HSE06 on r2SCAN geometries gives a Ga atom (neighbours O at 1.81, 1.84, 1.85 and 1.91 Å; nearest metal Ga at 3.05 Å; 2.23 Å from the defect) at an O vacancy (charge +1; the missing O was bonded to 3 Ga; nearest metals Ga at 1.9 Å, Ga at 2.2 Å, Ga at 2.6 Å, Ga at 2.7 Å and Ga at 2.9 Å) in amorphous Ga2O3 (remark: not checked against measurements; a learned potential made the glass; this method's Ga and In couplings were 30 to 70% too small in two measured radicals; the isotropic part lacks core polarization; this form is never the stable one in HSE06) an isotropic hyperfine coupling a_iso of gallium-69 of 39.3 MHz, a principal hyperfine parameter Aii(⁶⁹Ga), smallest by absolute value of 36.7 MHz, a principal ⁶⁹Ga hyperfine coupling constant of intermediate magnitude of 36.9 MHz and a principal ⁶⁹Ga HFCC (largest in magnitude) of 44.1 MHz.
LAK on r2SCAN geometries predicts that the metal with the most spin at an O vacancy holding one H (charge 0; with one electron trapped on metals) in low-density a-InGaZnO4 model with ρ = 5.24 g·cm⁻³ (remark: not checked against measurements; a learned potential made the glass; the isotropic part lacks core polarization; such forms are almost never the stable ones; most sites may ionize in a larger cell; some sites aren't minima in HSE06) has an isotropic ⁶⁹Ga hyperfine coupling (mean over 5 sites where that is Ga) of 1928 MHz, an isotropic ⁶⁹Ga hyperfine coupling (lowest of 5 sites where that is Ga) of 851 MHz, an isotropic ⁶⁹Ga hyperfine coupling (highest of 5 sites where that is Ga) of 4316 MHz and a scatter (1σ) of the isotropic ⁶⁹Ga hyperfine coupling (over 5 sites where that is Ga) of 1400 MHz.